DFT results

interstitial O near the a-Al2O3/a-In3GaZn2O8 interface, 6.2 Å into amorphous In3GaZn2O8 from interface 2, bonded to 1 In + 2 O at charge +2 and to 2 In + 1 Zn at charge -2 / TASK (remark: one site in one model; the glass itself may hold the carrier; the defect moves or rebonds away from this site; not converged with the cell's size; its depth differs with its charge; the same calculation in HSE06 missed its lab check) / Fermi level above the amorphous In3GaZn2O8 VBM at which charge states 0 and -2 have equal formation energy: 0.61 eV
In-site Mg near the a-HfO2/a-In3GaZn2O8 interface, within a-In3GaZn2O8, 1.1 Å beyond interface 2, first shell of 6 O / r2SCAN (remark: one site in one model; a metastable level in HSE06; the glass itself may hold the carrier; involves a charge at which the stack's own anions bond to each other; not converged with the cell's size; the same calculation in HSE06 missed its lab check) / Fermi level above the amorphous In3GaZn2O8 VBM at which charge states +1 and 0 have equal formation energy: 0.61 eV